Simulation summary

| crystal | symmetry | functional | remark | net moment [μB per atom] |
|---|---|---|---|---|
| orthorhombic W3TeSe5 | Cmc21 | r2SCAN+rVV10 | - | 0.00 |
| NiCoOF3 | Pmn21 | r2SCAN+U | - | 0.00 |
| LiSr2AlSi2 | P-4m2 | PBE | - | 0.00 |
| rhombohedral Li6IrO6 | R-3 | r²SCAN | - | 0.00 |
| triclinic ordered CuAs0.5P1.5 | P-1 | r²SCAN | - | 0.00 |
| KPt2Zn2 | P-3m1 | r²SCAN | - | 0.00 |
| orthorhombic MnCrCl4 | Fdd2 | r2SCAN+U | - | 0.67 |
| Cs3SnF5 | Cm | r2SCAN+rVV10 | - | 0.00 |
| hexagonal HfW2B6 | P63/mmc | r²SCAN | - | 0.00 |
| cubic VIrSi | F-43m | r2SCAN+rVV10 | - | 0.00 |
| ThMnNiGe2 | P42/mmc | r²SCAN | - | 0.73 |
| monoclinic TlInO2Cl2 | P2/c | r2SCAN+rVV10 | - | 0.00 |
| PrRh2As2 | P4/nmm | r²SCAN | 4f moments left out | 0.00 |
| rhombohedral RaPdI6 | R-3 | r2SCAN+rVV10 | - | 0.00 |
| monoclinic Ni2O3 | C2/m | r²SCAN | - | 0.00 |
| CdCrSe2 | Cm | r²SCAN | the magnetic order is undecided | 1.00 |
| EuGa2O(BO3)2 | C2 | r²SCAN | the magnetic order is undecided | 0.58 |
| trigonal SrTa2O6 | P-31m | r²SCAN | - | 0.00 |
| Mn5Co3Sb4 | P-42m | r²SCAN | - | 0.00 |
| triclinic Y3Fe2Mo2O13 | P1 | r2SCAN+U | - | 0.05 |
| rhombohedral TlLaO3 | R-3 | r²SCAN | - | 0.00 |
| orthorhombic La4Co3Ni | Pmm2 | PBE | - | 0.00 |
| NaBeAs | P-6m2 | r²SCAN | - | 0.00 |
| tetragonal BaPd2Sb2 | I4/mmm | r2SCAN+rVV10 | - | 0.00 |
| trigonal AgBiTe2 | P-3m1 | r2SCAN+rVV10 | - | 0.00 |
| orthorhombic Co2FeO3F | Ima2 | r2SCAN+U+rVV10 | - | 0.71 |
| orthorhombic CrO(OH) | Pmn21 | PBEsol | - | 0.00 |
| trigonal YAl2Ge2 | P-3m1 | r²SCAN | - | 0.00 |
| hexagonal Sr2NiIr3 | P63/mmc | r²SCAN | - | 0.32 |
| orthorhombic Mn3(AsO4)(OH)4 | Pnma | r2SCAN+U | - | 0.00 |
| monoclinic BeTi2N3 | P2/m | r2SCAN+rVV10 | - | 0.00 |
| monoclinic Eu(OH)2Cl | P21/m | r2SCAN+rVV10 | the magnetic order is undecided | 0.00 |